orthorhombic Zr₆TaIn₅ (Cmmm) was studied in r2SCAN, where its imaginary part of the dielectric constant due to interband transitions at 0.5 eV equals 72, its imaginary part of the dielectric constant due to interband transitions at 0.75 eV equals 44, its imaginary part of the dielectric constant due to interband transitions at 1 eV equals 33, its imaginary part of the dielectric constant due to interband transitions at 1.25 eV equals 28, its imaginary part of the dielectric constant due to interband transitions at 1.5 eV equals 24 and its imaginary part of the dielectric constant due to interband transitions at 2 eV equals 21.